Simulation summary

- interstitial H near the interface of Si3N4 on the polar faces of Al0.25Ga0.75N, 0.1 Å into the amorphous Si3N4 from interface 2, the N face, (000-1), of Al0.25Ga0.75N against Si3N4, bonded to 1 N at charge +1, bonded to 1 Si at charge -1: TASK (remark: one site in one model; includes a wider rearrangement of the stack; its depth differs with its charge; the same calculation in HSE06 missed its lab check) transition level above valence band of Al0.25Ga0.75N (+1/-1) 3.22 eV
- Al vacancy close to the SiO₂/Al₀.₂₅Ga₀.₇₅N interface for the two polar orientations of Al₀.₂₅Ga₀.₇₅N, 0.6 Å into the Al0.25Ga0.75N from interface 1, the metal face, (0001), of Al0.25Ga0.75N against SiO2, at a site bonded to 3 N + 1 O: TASK (remark: one site in one model; the defect moves or rebonds away from this site; includes a wider rearrangement of the stack; not converged with the cell's size; the same calculation in HSE06 missed its lab check) transition level above valence band of Al0.25Ga0.75N (+3/+2) 0.83 eV